crystal  system  theory  remark  result
methylated silica glass (SiCOH) with equal numbers of methyl groups and Si atoms (simulation cell Si₂₂C₂₂O₃₃H₆₆)  reaction Si-CH3 + H2 → Si-H + CH4 of one molecule with one Si-CH3 bond, site-averaged over 3 representative bonds  PBE0-D3(BJ) on r²SCAN+rVV10 geometries  barely checked against measurements; the glass is a bond-switching model; probably about 0.2 eV too low, to judge by coupled cluster on molecules  energy of the transition state with respect to the separated reactants (free molecule and glass) 3.04 eV; energy barrier relative to the most stable pre-reaction complex at the bond 3.09 eV
amorphous Si₃N₄ surface with 4.3 NH₂ nm⁻² and 4.3 NH nm⁻²  reaction N-H* + HfCl4 → N-HfCl3* + HCl at a full inhibitor layer of acetylacetone (enol) (bound by Hacac + NH2* → C5H7O2* + NH3; 3.4 per nm²), 1.16 nm² supercell  optB88-vdW//r²SCAN+rVV10  not checked against measurements; an unconfirmed saddle; its edge-sharing tetrahedra may be unusually reactive; one patch of a glass that a learned potential made; the slab has a lower form  apparent barrier (transition state vs. separated reactants) 1.62 eV; activation barrier from the adsorbed state 3.06 eV; change in transition-state energy due to the inhibitor (inhibited − uninhibited, most favorable site on each) 2.85 eV
clean (100)-oriented TiN surface  reaction Ru(tmm)(CO)3 → Ru(tmm)(CO)2* + CO* (Ru(tmm)(CO)3 = tricarbonyl(trimethylenemethane)ruthenium) at a full inhibitor layer of CF3COOH (bound by CF3COOH → C2O2F3* + ½ H2; 5.6 per nm²), 1.78 nm² supercell  optB88-vdW//r²SCAN+rVV10  not checked against measurements; from a constrained structure, not a true saddle  apparent barrier (transition state vs. separated reactants) 5.37 eV; change in transition-state energy due to the inhibitor (inhibited − uninhibited, most favorable site on each) 5.94 eV
amorphous HfO2 with 6.7 OH per nm²  reaction Hf(NMe2)4 → HfC8H24N4(H)* (in which the surface's O-H bond parts, with what it took from the surface in brackets; Hf(NMe2)4 = tetrakis(dimethylamido)hafnium) at a full inhibitor layer of (dimethylamino)trimethylsilane (bound by SiMe3(NMe2) + H* → SiC3H9* + C2H7N; 2.5 per nm²), 1.19 nm² cell  r²SCAN+rVV10  not checked against measurements; one patch of a glass that a learned potential made  apparent barrier (transition state vs. separated reactants) -0.57 eV; activation barrier from the adsorbed state 0.37 eV; change in transition-state energy due to the inhibitor (inhibited − uninhibited, most favorable site on each) 1.88 eV
bare Cu(111)  reaction RuCp2 → C10H9Ru* + H* (by C-H scission; RuCp2 = bis(cyclopentadienyl)ruthenium) at a full inhibitor layer of butanethiol (bound by BuSH → C4H9S* + ½ H2; 6.1 per nm²), 1.48 nm² cell  r²SCAN+rVV10  not checked against measurements; a surface atom is drawn up, over an unknown barrier; from a constrained structure, not a true saddle  apparent barrier (transition state vs. separated reactants) 4.47 eV; activation barrier from the adsorbed state 4.85 eV; change in transition-state energy due to the inhibitor (inhibited − uninhibited, most favorable site on each) 4.25 eV
amorphous Al₂O₃ surface with an OH density of 7.2 nm⁻²  reaction O-H* + Ru(tmm)(CO)3 → O-Ru(CO)3(tmm·H)* (Ru(tmm)(CO)3 = tricarbonyl(trimethylenemethane)ruthenium) at a full inhibitor layer of ethanol (bound by EtOH + OH* → C2H5O* + H2O; 5.4 per nm²), less one molecule per cell,, 1.11 nm² supercell  ωB97M-V//r²SCAN+rVV10  not checked against measurements; one patch of a glass that a learned potential made; the slab has a lower form  apparent barrier (transition state vs. separated reactants) 2.44 eV; activation barrier from the adsorbed state 3.23 eV; change in transition-state energy due to the inhibitor (inhibited − uninhibited, most favorable site on each) 1.80 eV; reaction energy from the separated reactants to the adsorbed products 1.55 eV
bare tetragonal W2N(001), of the β-Mo2N type  reaction H2 → H* + H* (on the surface's metal atoms), 1.46 nm² supercell  r²SCAN+rVV10  this method missed its lab check on barriers; the slab has a lower form  apparent barrier (transition state vs. separated reactants) -0.80 eV
amorphous SiO₂ surface with an OH density of 4.1 nm⁻²  reaction O-H* + Hf(MeCp)2Me(OMe) → O-Hf(MeCp)2(OMe)* + CH4 (Hf(MeCp)2Me(OMe) = methoxo(methyl)bis(methylcyclopentadienyl)hafnium) at a full inhibitor layer of bis(dimethylamino)dimethylsilane (bound by SiMe2(NMe2)2 + H* → SiC4H12N* + C2H7N; 2.1 per nm²), less one molecule per cell,, 1.45 nm² supercell  optB88-vdW//r²SCAN+rVV10  not checked against measurements; one patch of a glass that a learned potential made; the reference layer relaxed to a lower form; the slab has a lower form  apparent barrier (transition state vs. separated reactants) -0.09 eV; activation barrier from the adsorbed state 1.16 eV; change in transition-state energy due to the inhibitor (inhibited − uninhibited, most favorable site on each) 0.97 eV; reaction energy from the separated reactants to the adsorbed products -2.55 eV; energy of the separated products relative to the separated reactants -2.38 eV
bare Mo(110)  reaction MoO2Cl2 → MoO2Cl2* (between the inhibitors) at a full inhibitor layer of butylamine (bound by BuNH2 → C4H10N* + ½ H2; 5.9 per nm²), 1.54 nm² cell  rev-vdW-DF2//r²SCAN+rVV10  not checked against measurements; the inhibitors move aside, over an unknown barrier; the top may be a constrained point on the way into the layer  apparent barrier (transition state vs. separated reactants) 1.71 eV
OSG (SiCOH) with one methyl group per three Si atoms (modeled as Si₃₀C₁₀O₅₅H₃₀)  reaction Si-O + NH3 → Si-NH2 + H-O of one molecule with one Si-O bond, for one representative 1.6 Å Si–O bond, attacked Si coordinated by 4 O, leaving O by 2 Si, Si–O–Si angle 153°  PBE0-D3(BJ) on r²SCAN+rVV10 geometries  barely checked against measurements; the glass is a bond-switching model; probably about 0.2 eV too low, to judge by coupled cluster on molecules  energy of the transition state with respect to the separated reactants (free molecule and glass) 1.78 eV; energy barrier relative to the most stable pre-reaction complex at the bond 0.56 eV
bare Ru(0001) surface  reaction MoO2Cl2 → MoOCl2* + O* at a full inhibitor layer of acetylacetone (enol) (bound by Hacac → C5H7O2* + ½ H2; 2.5 per nm²), 1.57 nm² supercell  optB88-vdW//r²SCAN+rVV10  not checked against measurements; the inhibitors move aside, over an unknown barrier  apparent barrier (transition state vs. separated reactants) -0.54 eV; activation barrier from the adsorbed state 0.46 eV; change in transition-state energy due to the inhibitor (inhibited − uninhibited, most favorable site on each) 1.93 eV; reaction energy from the separated reactants to the adsorbed products -0.92 eV
hydrogenated amorphous silicon, with 10% H (modelled as H12Si108)  reaction Si-H + HF → Si-F + H2 of one molecule with one Si-H bond, at one 1.5 Å bond picked as typical, with the attacked Si bonded to H at 1.50, Si at 2.35, Si at 2.36 and Si at 2.36 Å, and the leaving H to 1 Si  rev-vdW-DF2 on r²SCAN+rVV10 geometries  barely checked against measurements; a learned potential made the glass; some cells of the glass have a lower form; probably about 0.2 eV too low, to judge by coupled cluster on molecules  energy of the transition state with respect to the separated reactants (free molecule and glass) 1.28 eV
Cu native-oxide surrogate, Cu₂O(100) with 5.6 bridging OH per square nanometer  reaction HfCl4 → HfCl3* + Cl* at a full inhibitor layer of acetylacetone (enol) (bound by Hacac + OH* → C5H7O2* + H2O; 2.8 per nm²), 1.43 nm² supercell  rev-vdW-DF2//r²SCAN+rVV10  not checked against measurements; from a constrained structure, not a true saddle; the top may be a constrained point on the way into the layer  apparent barrier (transition state vs. separated reactants) 0.37 eV; change in transition-state energy due to the inhibitor (inhibited − uninhibited, most favorable site on each) 1.18 eV
clean (001) surface of C54-TiSi₂  reaction [C2H6N]* + HfCl4 → Cl* + [C2H6N]HfCl3 at a full inhibitor layer of (dimethylamino)trimethylsilane (bound by SiMe3(NMe2) → SiC3H9* + C2H6N*; 1.3 per nm²), 1.57 nm² supercell  optB88-vdW//r²SCAN+rVV10  not checked against measurements; from a constrained structure, not a true saddle; the slab has a lower form; the top may be a constrained point on the way into the layer  apparent barrier (transition state vs. separated reactants) -0.66 eV
hydrogenated amorphous silicon carbonitride (SiCN:H) with 39% H (modelled as Si36N22C28H54)  reaction Si-H + H2S → Si-SH + H2 of one molecule with one Si-H bond, at one 1.49 Å bond picked as typical, with the attacked Si bonded to H at 1.49, N at 1.74, N at 1.75 and C at 1.88 Å, and the leaving H to 1 Si  rev-vdW-DF2 on r²SCAN+rVV10 geometries  barely checked against measurements; the glass is a bond-switching model; probably about 0.2 eV too low, to judge by coupled cluster on molecules  energy of the transition state with respect to the separated reactants (free molecule and glass) 1.78 eV; energy barrier relative to the most stable pre-reaction complex at the bond 1.99 eV
bare Si(001)-2×1 surface with one Ga atom buried just below the reaction site  reaction AsH3(g) → AsH2* + H* (dissociative adsorption) at the two atoms of one dimer (bare Si and bare Si), 2.36 nm² surface cell  HSE06-D3(BJ)//r²SCAN+rVV10  r2SCAN+rVV10 missed its lab check on barriers  apparent activation energy (TS relative to the separated reactants) -0.50 eV; reverse activation energy 2.02 eV